DFT results

rhombohedral ScCl3 (space group R-3), 2D sheet, 1 ML by r²SCAN+D3(BJ) => avg. NN distance r_NN 2.492 Å, out-of-plane distance between the outermost atoms 2.841 Å, lattice parameter a 6.365 Å
monoclinic ordered Ga0.25Al0.75N (0 1 0) surface (space group Cm), 4.7 Å thick film by DFT (PBEsol) => avg. NN distance r_NN 1.833 Å, film thickness t from the outermost nuclear positions 3.213 Å, shortest interatomic distance 1.795 Å
rhombohedral AlBN2 (11-20) surface (space group R3m), 8.6 Å thick film by DFT (PBE) => avg. NN distance r_NN 1.598 Å, film thickness t from the outermost nuclear positions 7.468 Å, shortest interatomic distance 1.464 Å
monoclinic Ti5C2N3 (1 0 0) surface (space group C2/m), 10.1 Å thick film by DFT (PBEsol) => avg. NN distance r_NN 2.011 Å, film thickness t from the outermost nuclear positions 9.378 Å, shortest interatomic distance 1.938 Å
orthorhombic ordered Hf0.5Zr0.5Si (0 1 0) surface (space group Pmc21), 15.7 Å thick film by DFT (PBEsol) => avg. NN distance r_NN 2.560 Å, film thickness t from the outermost nuclear positions 14.68 Å, shortest interatomic distance 2.407 Å
trigonal K2O (0001) surface (space group P-3), 9.1 Å thick film by DFT (PBE) => avg. NN distance r_NN 2.629 Å, film thickness t from the outermost nuclear positions 8.950 Å, shortest interatomic distance 2.627 Å
monoclinic TeSe (1 0 0) surface (space group C2), 16.5 Å thick film by DFT (PBE) => avg. NN distance r_NN 2.561 Å, film thickness t from the outermost nuclear positions 14.82 Å, shortest interatomic distance 2.467 Å
WTiO4 (space group Pmn21), (100) surface, 5.7 Å film by r2SCAN meta-GGA => avg. NN distance r_NN 1.849 Å, film thickness t from the outermost nuclear positions 4.670 Å, shortest interatomic distance 1.767 Å
tetragonal PbSrNb2O6 (1 0 0) surface (space group I-42m), 5.7 Å thick film by DFT (PBE) => avg. NN distance r_NN 2.029 Å, film thickness t from the outermost nuclear positions 5.864 Å, shortest interatomic distance 1.844 Å
CrNi3 (space group I4/mmm), (100) surface, 5.2 Å film by DFT (PBEsol) (remark: not the ground state) => avg. NN distance r_NN 2.408 Å, film thickness t from the outermost nuclear positions 3.479 Å, shortest interatomic distance 2.390 Å
AlB2, (11-20) film, about 8 Å thick, with Mn for the outermost Al by DFT (PBEsol) => avg. NN distance r_NN 1.894 Å, out-of-plane distance between the outermost atoms 5.979 Å, minimum distance d_min from a substitution site to any atom in the rest of the slab 2.215 Å
orthorhombic OsRuB4 (1 1 0) surface (space group Pmm2), 9.7 Å thick film by DFT (PBEsol) => avg. NN distance r_NN 1.903 Å, film thickness t from the outermost nuclear positions 8.065 Å, shortest interatomic distance 1.752 Å
orthorhombic SrPtIn2 (0 0 1) surface (space group Cmcm), 8.0 Å thick film by DFT (PBE) => avg. NN distance r_NN 2.860 Å, film thickness t from the outermost nuclear positions 6.977 Å, shortest interatomic distance 2.773 Å
NbSnS4 (space group P2/m), sheet, 2 layers by PBE+D3(BJ) => avg. NN distance r_NN 2.475 Å, out-of-plane distance between the outermost atoms 8.616 Å, average spacing between adjacent layers 5.648 Å
bridgmanite (MgSiO3) (space group Pnma), (0 0 1) facet, 4.7 Å thick film by DFT-LDA => avg. NN distance r_NN 1.762 Å, film thickness t from the outermost nuclear positions 4.034 Å, shortest interatomic distance 1.646 Å
TiSe (space group P63/mmc), (10-10) surface, 8.7 Å film by DFT (PBEsol) => avg. NN distance r_NN 2.484 Å, film thickness t from the outermost nuclear positions 7.794 Å, shortest interatomic distance 2.417 Å
anatase TiO2 (1 0 0) surface (space group I41/amd), 3.8 Å thick film by DFT (PBEsol) => avg. NN distance r_NN 1.833 Å, film thickness t from the outermost nuclear positions 2.161 Å, shortest interatomic distance 1.777 Å
tetragonal WP (1 1 0) surface (space group I41md), 5.7 Å thick film by DFT (PBEsol) => avg. NN distance r_NN 2.376 Å, film thickness t from the outermost nuclear positions 4.664 Å, shortest interatomic distance 2.275 Å
Hf2ZrSe6 (space group P-31m), sheet, 3 layers by PBE+D3(BJ) => avg. NN distance r_NN 2.673 Å, out-of-plane distance between the outermost atoms 15.34 Å, average spacing between adjacent layers 6.079 Å
orthorhombic ordered In0.5Ga0.5P (1 0 0) surface (space group Pmn21), 10.0 Å thick film by DFT (PBEsol) => avg. NN distance r_NN 2.387 Å, film thickness t from the outermost nuclear positions 8.613 Å, shortest interatomic distance 2.313 Å
BiSbTeSe2, sheet by DFT (PBE) => avg. NN distance r_NN 2.886 Å, out-of-plane distance between the outermost atoms 7.457 Å, lattice parameter a 4.193 Å, b lattice parameter 7.275 Å, average distance d_avg from Te to the 3 nearest atoms 3.102 Å, average distance d_avg from Se to the 3 nearest atoms 2.910 Å
B-Ta2O5 (0 0 1) surface, 8.1 Å thick film by r2SCAN meta-GGA => avg. NN distance r_NN 1.845 Å, film thickness t from the outermost nuclear positions 9.151 Å, shortest interatomic distance 1.737 Å
Zr2RuFeSe2 (space group R3m), (11-20) surface, 8.4 Å film by DFT (PBE) (remark: doubtful) => avg. NN distance r_NN 2.471 Å, film thickness t from the outermost nuclear positions 6.495 Å, shortest interatomic distance 2.380 Å
rhombohedral InGaSSe (space group R3m), 2D sheet, 1 ML by PBE+D3(BJ) => avg. NN distance r_NN 2.514 Å, out-of-plane distance between the outermost atoms 5.051 Å, lattice parameter a 3.799 Å
hexagonal Re2N (10-10) surface (space group P63/mmc), 9.9 Å thick film by DFT (PBE) => avg. NN distance r_NN 2.142 Å, film thickness t from the outermost nuclear positions 8.073 Å, shortest interatomic distance 2.110 Å
monoclinic TaSn2S3Se3 (space group Cm), 2D sheet, 1 ML by PBE+D3(BJ) => avg. NN distance r_NN 2.570 Å, out-of-plane distance between the outermost atoms 3.336 Å, lattice parameter a 3.612 Å, b lattice parameter 19.84 Å
wurtzite AlAs (10-10) surface (space group P63mc), 14.0 Å thick film by DFT (PBE) => avg. NN distance r_NN 2.453 Å, film thickness t from the outermost nuclear positions 12.19 Å, shortest interatomic distance 2.377 Å
ordered Sn0.5Ge0.5O2, (100)-oriented slab, film thickness ca. 10 Å, Miller indices {110} in the underlying tetragonal lattice, Te substitution at the outermost O positions by DFT (PBEsol) => avg. NN distance r_NN 2.045 Å, out-of-plane distance between the outermost atoms 11.55 Å, minimum distance d_min from a substitution site to any atom in the rest of the slab 2.878 Å
monoclinic ScInNb2S4Se4 (space group Cm), 2D sheet, 2-layer by PBE+D3(BJ) => avg. NN distance r_NN 2.506 Å, out-of-plane distance between the outermost atoms 9.026 Å, average spacing between adjacent layers 5.870 Å
rhombohedral CoCu (11-20) surface (space group R-3m), 4.9 Å thick film by DFT (PBEsol) => avg. NN distance r_NN 2.372 Å, film thickness t from the outermost nuclear positions 3.672 Å, shortest interatomic distance 2.324 Å
PdIn (space group Pm-3m), (110) surface, 6.9 Å film by DFT (PBEsol) => avg. NN distance r_NN 2.757 Å, film thickness t from the outermost nuclear positions 4.866 Å, shortest interatomic distance 2.696 Å
B2 CoAl (space group Pm-3m), (110) surface, 9.9 Å film by DFT-LDA => avg. NN distance r_NN 2.389 Å, film thickness t from the outermost nuclear positions 8.132 Å, shortest interatomic distance 2.345 Å